Simulation summary

Calculations on the reaction O-H* + Hf(NMe2)4 → O-Hf(NMe2)3* + HNMe2 (Hf(NMe2)4 = tetrakis(dimethylamido)hafnium) at a full inhibitor layer of pivalic acid (bound by tBuCOOH + OH* → C5H9O2* + H2O; 2.8 per nm²) on amorphous SiO2 with 4.1 OH per nm² (1.45 nm² cell, gas at 10 Pa) with transition-state theory on ωB97M-V//r2SCAN+rVV10 (remark: not checked against measurements; an unconfirmed saddle; one patch of a glass that a learned potential made; the slab has a lower form; with estimated vibrations) yield a log10 of the net turnover frequency in s⁻¹ at 150 °C, neglecting competing reactions of -2.3, a log10 of the net turnover frequency in s⁻¹ at 250 °C, neglecting competing reactions of -3.3 and a log10 of the net turnover frequency in s⁻¹ at 350 °C, neglecting competing reactions of -3.9.
Calculations on the reaction [C2F3O2]* + HfCp(NMe2)3 → NMe2* + [C2F3O2]Hf(C5H5)(NMe2)2 (HfCp(NMe2)3 = (cyclopentadienyl)tris(dimethylamido)hafnium) at a full inhibitor layer of CF3COOH (bound by CF3COOH + NH2* → C2O2F3* + NH3; 3.4 per nm²) on a-Si3N4 surface bearing 4.3 NH2 groups and 4.3 NH groups per nm² (in-plane cell area 1.16 nm², pressure of the gas 10 Pa) with transition-state theory on r2SCAN+rVV10 (remark: not checked against measurements; a higher saddle may lie on the way; its edge-sharing tetrahedra may be unusually reactive; one patch of a glass that a learned potential made; the slab has a lower form; with estimated vibrations) yield a log10 of the net turnover frequency in s⁻¹ at 150 °C, neglecting competing reactions of -30.0, a log10 of the net turnover frequency in s⁻¹ at 250 °C, neglecting competing reactions of -25.1 and a log10 of the net turnover frequency in s⁻¹ at 350 °C, neglecting competing reactions of -21.8.
Calculations on the reaction [C5H7O2]* + Mo(CO)6 → [C5H7O2]Mo(CO)5* + CO at a full inhibitor layer of acetylacetone (enol) (bound by Hacac + OH* → C5H7O2* + H2O; 3.6 per nm²), less one molecule per cell, on amorphous Al2O3 with 7.2×10¹⁴ OH/cm² (in-plane cell area 1.11 nm², pressure of the gas 10 Pa) with transition-state theory on optB88-vdW//r2SCAN+rVV10 (remark: not checked against measurements; one patch of a glass that a learned potential made; the slab has a lower form; with estimated vibrations) yield a log10 of the net turnover frequency in s⁻¹ at 150 °C, neglecting competing reactions of -7.4, a log10 of the net turnover frequency in s⁻¹ at 250 °C, neglecting competing reactions of -5.8 and a log10 of the net turnover frequency in s⁻¹ at 350 °C, neglecting competing reactions of -4.7.
Calculations on the reaction [C6H8]H* + RuO4 → [C6H8]ORuO2(OH)* at a full inhibitor layer of 1-hexyne (bound by BuCCH → C6H9* + ½ H2; 6.1 per nm²) on bare (111) face of copper (in-plane cell area 1.48 nm², pressure of the gas 10 Pa) with transition-state theory on optB88-vdW//r2SCAN+rVV10 (remark: not checked against measurements; an unconfirmed saddle; each molecule is taken to wait as the bound ion; the adsorbed precursor is ionized, so this holds only at about one per cell; with estimated vibrations) yield a log10 of the net turnover frequency in s⁻¹ at 150 °C, neglecting competing reactions of -2.9, a log10 of the net turnover frequency in s⁻¹ at 250 °C, neglecting competing reactions of -2.1 and a log10 of the net turnover frequency in s⁻¹ at 350 °C, neglecting competing reactions of -3.2.